Computed values

When a neutral Ba vacancy in B1 BaSe (supercell of 32 atoms) is calculated with GGA-PBEsol (remark: doubtful: the moment doesn't fit the electron count, so bands are partly filled on this k-mesh), the net spin magnetisation per cell is 1.777 μB and the largest atomic spin magnetic moment is 0.175 μB. We ran GGA-PBE on substitutional N on the O site in stishovite (SiO2) (P42/mnm, tetragonal) (12.5% N-doped) and found that its net spin magnetisation per cell is 1 μB. When MoTe2 (P21/m) is calculated with LDA, the DOS near E_F (about ±0.4 eV) is 0.367 states/eV per atom. We ran LAK on rhombohedral Ga7Al7Sb2As12 (R3, rhombohedral) (dopants far apart) (remark: doubtful: it includes the strain energy of another functional's geometry) and found that its pair binding energy (negative = bound) is 0.030 eV. When a neutral Nb vacancy in a sheet of NbS2 (36-atom cell, Nb-rich) is calculated with revPBE (remark: doubtful: it includes the strain energy of another functional's geometry), the E_form is 5.87 eV. We ran PET-OMat-S (machine-learned potential) on tetragonal KFe2As2 (I4/mmm, tetragonal) and found that its formation energy per atom is -0.29 eV per atom. When a neutral Te vacancy in trigonal Te (P3221) (under +1% of biaxial strain in the (0001) plane, 27-atom cell) is calculated with LDA, the largest atomic spin magnetic moment is 0.000 μB. We ran GGA-PBE on the (100) surface of Rb2S3 (Cmc21) (15.1 Å film) and found that its surface energy γ is 0.19 J/m2.